Computed values

Within MACE-MPA-0 (machine-learned potential), tetragonal MgAg₂GeO₄ (space group No. 82) (remark: doubtful: the cell is unstable against strain in DFT) is found to have an elastic constant C11 of 90.64 GPa, an elastic constant C12 of 95.39 GPa, an elastic constant C13 of 73.35 GPa, an elastic constant C33 of 94.60 GPa and an elastic constant C44 of 7.69 GPa.